First-principles data

DFT-r2SCAN gives the (100) surface of PdTl2Br2Cl4 (I4/mmm) (10.4 Å film) an E_vac − E_CBM of 6.2 eV.
DFT-HSE06 predicts that the (001) surface plane of orthorhombic ordered Cs0.5Li0.5CuBr2 (I222) (13.5 Å film) has an average nearest-neighbor distance of 2.491 Å, a film thickness measured between the outermost atomic centers of 12.19 Å and a smallest interatomic separation of 2.266 Å.
DFT-r2SCAN predicts that tetragonal Al3IrLa (I4mm) has a DOS near E_F (about ±0.4 eV) of 0.568 states/eV per atom.
DFT-r2SCAN gives In4PN3 (P63mc) a volume per atom of 18 Å^3/atom.
DFT (LDA) gives tetragonal Ga2MgTi2 (P4/mbm) a DOS near E_F (about ±0.2 eV) of 0.631 states/eV per atom.
vdW-DF3-opt1 gives neutral Va(Ge) (next to 5 Ge, 1 Nb and 4 Ti) in orthorhombic Ge8NbTi3 (C222) (24-atom cell) a DOS near E_F (about ±0.4 eV) of 0.487 states/eV per atom.
HISS+SOC gives the (110) surface plane of orthorhombic KSe3Tl (Cmc21) (18.0 Å film) an E_vac − E_CBM of 3.7 eV.
HISS predicts that a two-dimensional structure of rhombohedral S6SnTiZr (R3) (2 layers) (remark: doubtful: the cells may differ in a second way, such as a distortion that only some of them made, so their differences needn't come from the stated change) has an E_vac − E_CBM of 5.9 eV.